Simulation summary

orthorhombic Pb2Sb2O4BrCl (Amm2, #38), -0.8% uniaxial strain parallel to [001] by BEEF-vdW -> E_strained − E_unstrained 0.224 meV atom⁻¹, stress along the uniaxial loading direction (positive for tension) -0.300 GPa
monoclinic Rb4RhO4 (C2/m, #12) by r2SCAN (remark: without LO-TO splitting) -> highest optical phonon frequency at Γ 649 cm^-1
HgZn2CdSSe3 (Cm), -0.75% biaxial strain in the (001) plane by PBEsol -> E_strained − E_unstrained 0.652 meV atom⁻¹, average in-plane stress (σxx + σyy)/2 (tensile > 0) -0.575 GPa
rhombohedral Sn2ScSbS5 (R3m, #160) by rVV10 -> minimum optical phonon frequency ω_min at the Γ point (imaginary modes negative) 25.46 cm^-1
rhombohedral Na2SiSeO6 (R3, #146) by r2SCAN+D3(BJ) -> me* 0.68 mₑ
orthorhombic LuHfZr2 (Cmmm, #65) by BLYP (remark: doubtful: it includes the strain energy of another functional's geometry) -> formation energy from the elements 0.1 eV/atom
monoclinic Cs2BaCd2Se4 (C2/m, #12) by r2SCAN (remark: without LO-TO splitting) -> highest optical phonon frequency at Γ 194 cm^-1
orthorhombic LuBO3 (Pmmn, #59) by PET-OMAD-S (machine-learned potential) (remark: without LO-TO splitting) -> highest optical phonon frequency at Γ 1392 cm^-1